* glassy Si4O5N2, reaction Si-O + H2O → Si-OH + H-O of one molecule with one Si-O bond, lowest identified by screening such bonds: rev-vdW-DF2 on r2SCAN+rVV10 geometries (remark: barely checked against measurements; a learned potential made the glass; probably about 0.2 eV too low, to judge by coupled cluster on molecules) transition-state energy (relative to the free gas and the empty glass) 0.17 eV
* MoO2Br on Mo(110): RPBE//rev-vdW-DF2 (remark: the same calculation in rev-vdW-DF2 missed its lab check; some starts fell apart, so it may be short-lived) adsorption energy (negative if bound) -3.86 eV, formation energy (against Mo(s), HBr(g), H2O(g) and H2(g)) -2.63 eV
* polar orthorhombic (Pca21) Hf0.5Zr0.5O2 with Ti on 6.25% of the cation sites, stress-free, one quasi-random Hf15Zr15Ti2O64 cell, single domain, axis 1 the long one and 3 along the polarization as counted from fluorite: r2SCAN+rVV10 (remark: not checked against measurements) piezoelectric constant d33 -2.6 pm/V, piezoelectric constant d31 -5.3 pm/V, piezoelectric constant d32 -2.7 pm/V, piezoelectric constant d15 -5.1 pm/V, piezoelectric constant d24 7.5 pm/V, piezoelectric constant d33,f of a clamped film (along c) -4.72 pm/V
* a free-standing (001) film of 6 cation layers cut from anatase (I41/amd) TiO2, in-plane lattice relaxed, with areas as cut, bare: one-shot HSE06 on r2SCAN+rVV10 orbitals and geometries (remark: not checked against measurements; the k-mesh can miss a band edge) ionisation energy (mean of both faces) 8.30 eV
* elementary step PH(ads) → H(ads) + P(ads) on the Si-terminated (011) surface of MnP-type RhSi (axes b < a < c): RPBE//rev-vdW-DF2 (remark: not checked against measurements) reaction energy (each species adsorbed separately) -0.23 eV
* isolated neutral S–W atom pair, lowest state found, referenced to the free atoms: scalar-relativistic LDA (remark: not checked against measurements) interaction energy (0.25 Å apart) 10899.4 eV, interaction energy (0.3 Å apart) 6936.7 eV, interaction energy (0.35 Å apart) 4635.9 eV, interaction energy (0.4 Å apart) 3211.0 eV, interaction energy (0.45 Å apart) 2265.3 eV, interaction energy (0.5 Å apart) 1623.1 eV
* hydroxylated hexagonal La2O3(0001) slab with a surface OH concentration of 10.0 nm⁻², reaction O-H* + HfCl4 → O-HfCl3* + HCl, 1.20 nm² periodic slab, gas held at 10 Pa: transition-state theory on ωB97M-V//r2SCAN+rVV10 (remark: r2SCAN+rVV10 missed its lab check on sticking probabilities; a higher saddle may lie on the way; other bonds change too; the saddle may be that of another motion; the slab has a lower form; the surface has many forms, and lower ones may exist; with estimated vibrations) log10 of the reverse rate constant in s⁻¹ (250 °C) 11.7, log10 of the reaction probability per collision (250 °C) 0.0
* CH2OH* → CHOH* + H* on Si/Ti-terminated Ti5Si3(0001): rev-vdW-DF2 (remark: the program warned about an electronic state; the barrier may be too low, as DFT didn't follow the whole path) C-H distance in the transition state (breaking bond) 1.99 Å, magnitude of the transition state's imaginary frequency (rigid slab) 373 cm-1, net Bader charge on the adsorbate in the transition state -1.20 e, zero-point correction to the forward barrier -0.18 eV